Compound & Space group & System & Functional & Remark & Average electron effective mass [mₑ] \\
\hline
CS2 & Pbcn, orthorhombic & - & r2SCAN+rVV10 & doubtful & 1.63 \\
Zn3SeTe2 & C222, orthorhombic & - & LDA & - & 0.05 \\
Cd6HgTe7 & R3m, rhombohedral & - & PBEsol & doubtful: the gap is so narrow that the bands may be inverted & 0.03 \\
K2MgCl2Br2 & I4/mmm, tetragonal & - & PBEsol & - & 0.36 \\
C44H34N2S6 & P-1, triclinic & - & rMGGAC & doubtful: the gap is so narrow that the bands may be inverted & 0.30 \\
KAlTe2 & P42/m, tetragonal & - & r2SCAN & - & 0.72 \\
FrKAlAgCl6 & F-43m, cubic & - & TM & - & 0.33 \\
YAl3O6 & R-3, rhombohedral & - & HSE12s & - & 0.46 \\
Li2SnF6 & R3, rhombohedral & - & HSEsol & - & 0.79 \\
Cd3Zn2Se3Te2 & Cm, monoclinic & [100] axis strained by -2.25%, remaining dimensions unchanged & PBEsol & - & 0.06 \\
ordered Ga0.875Al0.125N & Cm, monoclinic & under an applied pressure of 4 GPa & r2SCAN & - & 0.21 \\
B8P6SbAs & Amm2, orthorhombic & [001] axis strained by -3.6%, remaining dimensions unchanged & HSE06 & - & 0.29 \\
CH4N2Se & Pmc21, orthorhombic & using the CH4N2S cell parameters & HSE06+D3 & doubtful: a control may not isolate what it is meant to, or may not be quite as described & 1.32 \\
Cd2Zn4Se3S3 & P1, triclinic & - & PBEsol & - & 0.11 \\
Ba3Al2O6 & I4/mmm, tetragonal & - & PBEsol & doubtful & 1.06 \\
Al6NP4As & P3m1, trigonal & - & r2SCAN & - & 0.26 \\
y-Y2Si2O7 & - & +1% (010) biaxial strain, out-of-plane dimension fixed & r2SCAN & - & 0.48 \\
CH3Br & Cmc21 & - & r2SCAN+D3(BJ) & - & 0.83 \\
SrCaSnPbTe4 & P2/m, monoclinic & [010] axis strained by +3%, remaining dimensions unchanged & r2SCAN & - & 0.23 \\
rosiaite-type PbSb2O6 & - & -1.5% isotropic strain within the (0001) plane & LAK & - & 0.41 \\
KMgBiI6 & P312 & - & r2SCAN & - & 1.05 \\
Ba2ZnO3 & P-3m1 & - & vdW-DF-C09 & - & 0.32 \\
ScInAl2N4 & P3m1, trigonal & - & r2SCAN & - & 0.31 \\
In2Al3P5 & R3m & - & PBEsol & - & 0.35 \\